Computed values

Compound & Symmetry & Case & Functional & Remark & Result \\
\hline
MgZr$_{2}$Ti & P4/mmm & - & N12-SX & doubtful & mean Fermi speed 3.314 10⁵ m/s \\
Sr$_{2}$AgZn & P4/mmm & - & LDA & doubtful & mean Fermi speed 4.693 10⁵ m/s \\
ZrAgZn2 & P4/mmm & - & vdW-DF-cx & doubtful & mean Fermi speed 3.320 10⁵ m/s \\
CdGa & P$\bar{6}$m2 & lattice parameters set to MgGa values & v2-sregTM & doubtful & mean Fermi speed 12.81 10⁵ m/s \\
SrCa2Cd & P4mm & - & LDA & doubtful & mean Fermi speed 3.180 10⁵ m/s \\
Y$_{2}$CuIn & P4/mmm & - & BLYP & doubtful & mean Fermi speed 2.926 10⁵ m/s \\
B2 MnPd & Pm-3m & +2% biaxial strain in the (110) plane, other dimensions held & mBEEF & not the ground state; doubtful & mean Fermi speed 5.337 10⁵ m/s \\
TaMoW2 & Fm-3m & - & optB88-vdW & - & mean Fermi speed 7.628 10⁵ m/s; VRH shear modulus G 110.4 GPa; aggregate Young's modulus Y (VRH) 291.1 GPa; C$_{11}$ 437.3 GPa; C$_{12}$ 182.3 GPa; C$_{44}$ 100.3 GPa \\
CaAuB & P-6m2 & on the lattice of CaIrB & LDA & doubtful & mean Fermi speed 5.613 10⁵ m/s \\
Au3Cu & P4/mmm & - & LDA & doubtful & mean Fermi speed 9.907 10⁵ m/s \\
WV & Fd-3m & - & r2SCAN+SOC & doubtful & mean Fermi speed 4.899 10⁵ m/s \\
AuPbAs & P3m1 & - & PBEsol & doubtful & mean Fermi speed 9.436 10⁵ m/s \\
YPd & Cmcm & - & r2SCAN+rVV10 & doubtful & mean Fermi speed 4.808 10⁵ m/s \\
AgAuSn$_{2}$ & P4/mmm & lattice parameters set to AgInSn$_{2}$ values & WC & doubtful & mean Fermi speed 8.055 10⁵ m/s \\
TaPd$_{2}$ & Immm & (001) biaxial strain, ε = +3.6% & MS2 & - & mean Fermi speed 4.768 10⁵ m/s \\
MgCu2Sn & P4/mmm & - & MS1 & doubtful & mean Fermi speed 10.70 10⁵ m/s \\
Hf$_{2}$ZnN & R$\bar{3}$m & (0001) biaxial strain, ε$_{∥}$ = +2.4%, ε$_{⊥}$ = 0 & PBEsol & doubtful & mean Fermi speed 4.445 10⁵ m/s \\
Ti2N & P-3m1 & on the lattice of Hf2N & LDA & - & mean Fermi speed 1.893 10⁵ m/s \\
CaSi2 & P6/mmm & on the lattice of BaSi2 & TM & doubtful & mean Fermi speed 7.592 10⁵ m/s \\
InZn & Fd$\bar{3}$m & - & PBEsol & doubtful & mean Fermi speed 13.07 10⁵ m/s \\
WAg$_{2}$Cu & P4/mmm & - & LDA & doubtful & mean Fermi speed 4.604 10⁵ m/s \\
InGa & Fd-3m & - & HSE06 & doubtful & mean Fermi speed 11.59 10⁵ m/s \\
MgCuAl & I4mm & on the lattice of MgZnAl & PBEsol & doubtful & mean Fermi speed 9.662 10⁵ m/s \\
CsCl-type iron monosilicide & - & (001) biaxial strain, ε = +2% & TPSS & doubtful & mean Fermi speed 1.704 10⁵ m/s \\